Compound, Symmetry, Case, Functional, Result
triclinic CsSrSi2NH6F22, "P1, No. 1", start: r²SCAN, derived from DFT (r²SCAN), band gap of the r2SCAN starting point for G0W0 4.76 eV
orthorhombic magnesium tetraborate, "Cmcm, No. 63", -, r²SCAN+rVV10, V/N 7.5 Å^3/atom